Simulation summary

Within SevenNet-l3i5 (machine-learned potential), ZrCo<sub>2</sub>Si<sub>3</sub> [I4/mmm] (remark: without LO-TO splitting) is found to have a top optical phonon of 395 cm-1.
C<sub>4</sub>H<sub>10</sub>N<sub>2</sub>O<sub>4</sub> [Pccn] was studied in r2SCAN+D3(BJ) (remark: doubtful), where its hole mass (harmonic mean over directions) equals 6.555 m_e.